Calculated properties

Mg3Se2Te (Cc) by DFT (r2SCAN) → formation energy per atom -1.32 eV per atom
IrCoGe2 (P4/mmm, No. 123) by PET-OMat-S (machine-learned potential) → elastic constant C44 16.81 GPa, Voigt-Reuss-Hill Poisson ratio ν_VRH 0.411, speed of sound (longitudinal, polycrystalline) 4.050 km/s, speed of sound (shear waves, polycrystal) 1.571 km/s, elastic-constant Debye temperature TD 221.3 K
Zr2Cr3Si (P6_3/mmc, No. 194) by hybrid DFT (HSE06) → electronic density of states near the Fermi level (within about 0.4 eV) 0.681 states/eV per atom
TaRu3Co2Al4 (Amm2) by DFT (r2SCAN) → electronic density of states near the Fermi level (within about 0.2 eV) 0.289 states/eV per atom, spin polarisation in the vicinity of the Fermi level -9.98 %, modulus of rigidity (Hill average) 124.4 GPa, Young's modulus E in the Hill approximation 312.6 GPa, Voigt-Reuss-Hill Poisson ratio ν_VRH 0.256, speed of sound (longitudinal, polycrystalline) 6.512 km/s